At the B2GP-PLYP-D3(BJ)//ωB97X-D3(BJ) level, bond scission in a free TiF(OH)3 molecule to form TiF(OH)2 and OH (remark: not checked against measurements) shows a bond dissociation energy at 0 K of 4.54 eV.
At the B2GP-PLYP-D3(BJ)//ωB97X-D3(BJ) level, the gas-phase dissociation Ir(allyl)(CO) → Ir(CO) + allyl (remark: not checked against measurements) shows a bond dissociation energy at 0 K of 3.14 eV.
At the B2GP-PLYP-D3(BJ)//ωB97X-D3(BJ) level, the gas-phase dissociation Ta(NtBu)H3 → Ta(NtBu)H2 + H (remark: not checked against measurements) shows a bond dissociation energy at 0 K of 3.38 eV.
According to CCSD(T)//ωB97X-D3(BJ), the gas-phase dissociation C6H5I → C6H4I (SMILES Ic1[c]cccc1) + H (parent molecule: iodobenzene) (remark: not checked against measurements) has a bond dissociation energy at 0 K of 4.82 eV.
According to ωB97M-V//ωB97X-D3(BJ), the gas-phase dissociation GeH3(OMe) → GeH2(OMe) + H (remark: not checked against measurements) has a bond dissociation energy at 0 K of 3.48 eV.
According to r²SCAN-D4//ωB97X-D3(BJ), the unimolecular decomposition of W(CF3)Cl5(g) to W(CF3)Cl4(g) and Cl(g) (remark: not checked against measurements) has a bond dissociation energy at 0 K of 2.48 eV.
According to r²SCAN-D4//ωB97X-D3(BJ), the gas-phase dissociation Mo(CO) → Mo + CO (remark: not checked against measurements) has a bond dissociation energy at 0 K of 0.64 eV.
According to r²SCAN-D4//ωB97X-D3(BJ), the unimolecular decomposition of SiFBrI(g) to SiFBr(g) and I(g) (remark: not checked against measurements) has a bond dissociation energy at 0 K of 1.64 eV.
At the CCSD(T)//ωB97X-D3(BJ) level, the gas-phase dissociation SiH3(CH2SiMe3) → SiH2(CH2SiMe3) + H (remark: not checked against measurements) shows a bond dissociation energy at 0 K of 3.90 eV.
At the PBE0-D3(BJ)//ωB97X-D3(BJ) level, the unimolecular decomposition of NCl2(g) to NCl(g) and Cl(g) (remark: not checked against measurements) shows a bond dissociation energy at 0 K of 1.99 eV.
According to ωB97M-V//ωB97X-D3(BJ), the gas-phase dissociation Y(EtCp)2 → Y(EtCp) + EtCp (remark: not checked against measurements; a ground state's spin is unsure) has a bond dissociation energy at 0 K of 4.07 eV.
According to PBE0-D3(BJ)//ωB97X-D3(BJ), the gas-phase dissociation IrH(chd) → Ir(chd) + H (chd: 1,3-cyclohexadiene) (remark: not checked against measurements) has a bond dissociation energy at 0 K of 3.70 eV.
According to B2GP-PLYP-D3(BJ)//ωB97X-D3(BJ), the gas-phase dissociation C3H8 → iPr + H (parent molecule: propane) (remark: not checked against measurements) has a bond dissociation energy at 0 K of 4.06 eV.
At the B2GP-PLYP-D3(BJ)//ωB97X-D3(BJ) level, bond scission in a free TaCl5(CO) molecule to form TaCl5 and CO (remark: not checked against measurements) shows a bond dissociation energy at 0 K of 0.45 eV.
According to ωB97M-V//ωB97X-D3(BJ), the gas-phase dissociation Ru(EtCp)(dmpd) → Ru(EtCp) + dmpd (dmpd: 2,4-dimethylpentadienyl) (remark: not checked against measurements) has a bond dissociation energy at 0 K of 5.16 eV.
At the B2GP-PLYP-D3(BJ)//ωB97X-D3(BJ) level, the gas-phase dissociation CFClBr2 → CFClBr + Br (remark: not checked against measurements) shows a bond dissociation energy at 0 K of 2.44 eV.